Computed values

Calculations on Pt2BaSi (space group Pmmn) (fixed BaCo2Si cell) with PBEsol yield a density of states N(E) averaged over approximately EF ± 0.2 eV of 0.386 states/eV per atom. With mBEEF, we obtain for GaInPSb (space group Pmmm) (remark: doubtful: it includes the strain energy of another functional's geometry) an enthalpy of formation of 0.35 eV atom⁻¹. With HSE12s+SOC, we obtain for Ni2ZnLu2 (space group Immm) a volume of 17.7 Å³ per atom. With PBEsol, we obtain for TlKI2 (space group R-3m) an incompressibility of 15 GPa. Calculations on NbZrCN (space group Pmma) (ε_biax = -0.5% in the (001) plane) with HISS yield a density of states N(E) averaged over approximately EF ± 0.2 eV of 0.148 states/eV per atom. With LAK, we obtain for BaTl2Se2O8 (space group R-3m) an electron effective mass of 0.78 m_e. Calculations on TiMoSe3Te (space group Cm) with r²SCAN+rVV10 yield a volume of 22.5 Å³ per atom. Calculations on MgCd2WN4 (space group I-42m) with HSE06 yield a calculated minimum vertical band gap of 3.278 eV. With mTASK, we obtain for C4H10Se (space group P21) an electron effective mass of 1.88 m_e. With r2SCAN, we obtain for PbSn3Te4 (space group Pm-3m) (under 1.5 GPa pressure) (remark: doubtful: the gap is so narrow that the bands may be crossed or inverted) a calculated Eg of 0.07 eV. Calculations on HfS3 (space group P21/m) (+1% uniaxial strain along [010], other dimensions held) with HSE06+D3 yield a ⟨dNN⟩ of 2.315 Å, a shortest Hf–neighbor distance in the first coordination shell of 2.576 Å and a maximum first-shell Hf–neighbour separation r_max of 2.697 Å. Calculations on Cs2K2Zn4Sb3P (space group Cm) (+2.4% uniaxial strain along [001], other dimensions held) with HSE06 yield a calculated minimum vertical band gap of 0.618 eV, a total energy per atom referenced to zero strain of 4.390 meV per atom and a stress along the uniaxial loading direction (positive for tension) of 1.792 GPa. With LDA, we obtain for FeGa2S4 (space group P-3m1) (spins alternating (10-10) planes) (remark: doubtful: it includes the strain energy of another functional's geometry) a total energy with respect to the ferromagnetically initialised solution of -88.51 meV per Fe atom. With optPBE-vdW, we obtain for Ge4Se3Te (space group Pm) (ε = +1.6% along [010], all other strain components zero) a calculated Eg of 0.81 eV. With OFR2, we obtain for ScBaB2O6 (space group R-3) a density of states N(E) averaged over approximately EF ± 0.2 eV of 0.555 states/eV per atom. Calculations on Zr3Si5C8 (space group P3m1) with PET-OMAD-S (machine-learned potential) yield an enthalpy of formation of -0.01 eV atom⁻¹. With TM, we obtain for Ag5Ti (space group P4/mmm) a density of states N(E) averaged over approximately EF ± 0.2 eV of 0.558 states/eV per atom, a spin polarisation near the Fermi level of 5.22 % and a maximum site-projected spin moment of 0.793 μB. Calculations on AlGaSc2N4 (space group I-4) (ε = +3% along [110], all other strain components zero) with DSH yield a calculated minimum vertical band gap of 4.796 eV. With PBE0, we obtain for C6N6S3 (space group P21) (under 2 GPa pressure) a calculated minimum vertical band gap of 2.899 eV. With PBEsol, we obtain for Pb2KCsAs2 (space group P3m1) an enthalpy of formation of -0.32 eV atom⁻¹. With PET-OMat-S (machine-learned potential), we obtain for Zn2SbTi3O8 (space group R-3m) (fixed Zn2SbNi3O8 cell) an elastic stiffness coefficient c44 of 27.34 GPa, an isotropic Poisson ratio (VRH) of 0.429, a polycrystalline P-wave velocity of 6.438 km/s, a transverse sound velocity vt of the polycrystalline aggregate of 2.264 km/s and a Debye temperature from elastic constants of 343.3 K. Calculations on PdNiPt2Zr4 (space group Pm) ((001) biaxial strain, ε∥ = +1.6%, ε⊥ = 0) with PBEsol yield a density of states N(E) averaged over approximately EF ± 0.2 eV of 0.803 states/eV per atom, a total energy per atom referenced to zero strain of 10.66 meV per atom and a mean in-plane normal stress in the tension-positive convention of 5.691 GPa. Calculations on Ti2Co3S2 (space group R-3m) (fixed Co3Sn2S2 cell) with PBEsol yield a ⟨dNN⟩ of 2.317 Å and a d_avg (Ti site to first-shell neighbours) of 2.664 Å. Calculations on Na2HCl (space group P4/mmm) with PBEsol yield a strong optical absorption onset E_onset at 10 μm⁻¹ of 4.134 eV, a reflectance (589 nm) of 8.059 %, a refractive index at 589 nm of 1.793, an absorption index k at 589 nm of 0.000, a refractive index at 193 nm of 1.380 and an absorption index k at 193 nm of 0.956.